| Compound | System | Functional | Shortest C–Ir bond length between adsorbate and surface [angstrom] | d_max(C-C) within the adsorbate [angstrom] | Adsorbate C–H bond length [angstrom] |
|---|---|---|---|---|---|
| CCH2CH2C adsorbed on Ir(111) already carrying 3.9 N adatoms per square nanometre | supercell area of 1.03 nm² | rev-vdW-DF2 | 2.02 | 1.58 | 1.10 |